Ti2In2P in R-3m was studied in DFT (r2SCAN), where its DOS within ~0.4 eV of EF equals 0.648 states/eV per atom. Within hybrid DFT (HSE06), a Ta_{Mo} center (site 2 of 2) in NaMoO2 in P-1 (1 in 8) is found to have a substitution energy of -0.94 eV. Within rVV10+SOC, Pt2Au(0001) in P-3m1 (13.9 Å film) is found to have a work function of 5.99 eV. Within DFT (PBEsol), Li4HfTi3Rh4Pb4 in P-43m is found to have a bulk elastic modulus of 129 GPa.